Calculated properties

| Formula | Space group | System | Theory | Density of states within about 0.2 eV of the Fermi level [states/eV per atom] |
|---|---|---|---|---|
| Pd6 Sb2 Sn1 (10-10) surface | P-62m, No. 189 | 12.9 Å thin film | MS-PBEl | 0.380 |
| Au1 In2 Pd1 | - | slab model of the (110) surface, ≈12 Å thick, In → Ag substitution at the outermost In sites | DFT-HSE06 | 0.244 |
| Mo1 Ni2 Zn1 (110) surface | P4/mmm, No. 123 | 11.1 Å thin film | DFT-HSE06 | 0.460 |
| Ag1 Pd8 Zn2 (010) surface | Immm, No. 71 | 10.3 Å thin film | DFT-PBEsol | 1.102 |